r2SCAN+rVV10 predicts that the etch step *PH + HCl(g) → Cl (on 2 In) + *PH-H (HCl splitting its H-Cl bond) on InP(100)-(2×2) terminated by P dimers each carrying one H (1.39 nm² surface cell) has a zero-point correction to the activation barrier from the adsorbed state of -0.06 eV, a ΔZPE of the transition state relative to the separated reactants of -0.03 eV, a ZPE correction to the adsorption energy before reaction of 0.03 eV and a change in zero-point energy from the separated reactants to the product of 0.05 eV. r2SCAN+rVV10 gives the etch step (*O)SiF3 + Cl2(g) → *OCl + SiClF3(g) (Cl2 breaking the last Si-O back bond; once the site has reacted with 1 HF) on α-quartz SiO2(0001) surface with a coverage of 9.7 F per nm² (1.44 nm² surface cell) a zero-point correction to the activation barrier from the adsorbed state of -0.01 eV, a ΔZPE of the transition state relative to the separated reactants of 0.01 eV, a ZPE correction to the adsorption energy before reaction of 0.02 eV and a zero-point vibrational energy correction to the overall reaction energy, separated reactants to separated products of -0.02 eV. r2SCAN+rVV10 predicts that the etch step (*Ge)(*Si)(*SiF)GeF + HF(g) → (*Si)(*SiF)GeF2 + *GeH (HF breaking the Ge-Ge back bond) on (2×1)-reconstructed Si0.5Ge0.5(100) surface with each dimer atom terminated by one fluorine atom (initial d(Ge–F) = 1.75 Å, d(Ge–Si) = 2.40 and 2.47 Å, d(Ge–Ge) = 2.43 Å at the reacting Ge, cleaved bond 2.43 Å, cell area 1.22 nm²) (remark: one random arrangement of the alloy) has a ZPE correction to the activation energy from the adsorbed state of -0.14 eV, a ΔZPE (separated reactants → TS) of -0.07 eV, a zero-point energy correction to the adsorption energy prior to reaction of 0.07 eV and a zero-point vibrational energy (ZPVE) contribution to the reaction energy from isolated reactants to product of 0.01 eV. r2SCAN+rVV10 gives the reaction OH* + tBuOH → OtBu* + H2O (surface group's replacement) on hydroxylated anatase TiO2(001) surface with a terminal OH density of 4.7 nm⁻² (1.28 nm² surface cell) a zero-point energy correction to the activation energy from the adsorbed state of -0.11 eV, a ZPE(TS) − ZPE(separated reactants) of -0.09 eV, a ZPE correction to the adsorption energy of the unreacted adsorbed state of 0.02 eV and a zero-point vibrational energy (ZPVE) correction to the reaction energy between separated reactants and separated products of -0.10 eV. r2SCAN+rVV10 gives the reaction Cl* + H* → HCl(g) (recombinative desorption) at two bonded surface atoms (C-Cl and C-H) on diamond (110) face with all other surface sites capped by H atoms (1.07 nm² surface cell) (remark: the saddle may be that of another motion) a zero-point energy difference between transition state and initial state of -0.23 eV. r2SCAN+rVV10 gives the reaction Ge-H* + Zr(NMe2)4 → Ge-NMe2* + ZrH(NMe2)3 (ligand's swap with surface hydrogen) on Ge(100)-(2×1):H, one H per surface dimer atom (1.28 nm² surface cell) a zero-point energy correction to the activation energy from the adsorbed state of 0.01 eV, a ZPE(TS) − ZPE(separated reactants) of 0.02 eV, a ZPE correction to the adsorption energy of the unreacted adsorbed state of 0.01 eV and a zero-point vibrational energy (ZPVE) correction to the reaction energy between separated reactants and separated products of -0.01 eV. r2SCAN+rVV10 gives the reaction Br* + H* → HBr(g) (recombinative desorption) at two neighbouring top atoms (Si-Br and Si-H) on Si(111) (rest of the surface covered with H) (1.15 nm² supercell) (remark: the saddle covers only part of the step) a ZPE correction to the forward activation energy of -0.15 eV. r2SCAN+rVV10 gives the reaction WCl4* → WCl3* + Cl* (further dissociation; following WCl5 → WCl4* + Cl*; the grafted W is bonded to four Co of the surface) on Co(0001) surface, no adsorbates or surface termination groups (0.84 nm² surface cell) a zero-point energy difference between transition state and initial state of -0.01 eV and a difference in zero-point energy between products and reactants (products minus reactants) of 0.00 eV.